Calculated properties

compound & space group & system & method & remark & electron affinity [eV] \\
\hline
VNb3N4 & P3m1 & (11-20) facet, 4.7 Å slab & hybrid DFT (HSE06) & - & 3.2 \\
NbSe2IBr & P-1 & sheet, 1 layer & r2SCAN+D3(BJ) & - & 4.1 \\
NiTa2S6 & C2/m & sheet, 2 layers & HSE12s & doubtful & 5.7 \\
ordered Cd0.2Hg0.8S & Cm & (010) facet, 4.2 Å slab & DFT (PBEsol) & - & 4.3 \\
Zn2MgN2 & P-3m1 & (11-20) facet, 8.3 Å slab & DFT-LDA & - & 5.0 \\
InGa2AlO6 & C2/c & (010) surface, 9.0 Å film & sX-LDA & - & 5.3 \\
AlGeO3 & P-31m & (11-20) facet, 4.8 Å slab & DFT-LDA & - & 5.4 \\
Si2CGe & Fmm2 & (100) surface, 3.5 Å film & DFT (r2SCAN) & - & 4.5 \\
ordered In0.5Ga0.5Te & P-3m1 & free-standing 2D crystal, 2 layers thick & optB88-vdW & - & 4.2 \\
RbLiTeCl6 & P312 & (11-20) surface, 9.9 Å film & HSE12s & - & 4.3 \\
Ba4PBiO & I4mm & (100) facet, 10.2 Å slab & DFT (PBEsol) & - & 1.6 \\
β-strontium carbodiimide & - & (10-10) facet, 5.7 Å slab & r2SCAN+SOC & - & 2.6 \\
strontium zirconium trioxide (SrZrO3) & C2/c & (010) facet, 10.0 Å slab & MS-B86bl & - & 1.7 \\
NbK3Se2Te2 & Fmm2 & (110) facet, 16.2 Å slab & DFT (PBEsol) & - & 3.8 \\
SnLa2SrO6 & P2_1/c & (001) facet, 12.0 Å slab & N12 & - & 2.8 \\
tetragonal scheelite BiVO4 & I41/a & (101) surface, 4.7 Å film & HLE16 & - & 5.0 \\